{"formula": "Ru(0001) with a (2×2) O adlayer at quarter-monolayer coverage in hcp hollows", "case": "band of the W-O stretch of O bonded to Ru and W (one mode per cell) at the reacting site after the step WF6 → WF5* + F*, 1.0 nm² cell", "xc": "rev-vdW-DF2", "remark": "such values missed their lab check in r2SCAN+rVV10; the product may have lower forms", "harmonic vibrational wavenumber ν̃ [cm-1]": 842}
{"formula": "diffusion of the interstitial Cu along the Σ13 (320)[001] symmetric tilt grain boundary in rock-salt TiN", "xc": "r²SCAN", "remark": "not checked against measurements", "Em along [001] [eV]": 2.35}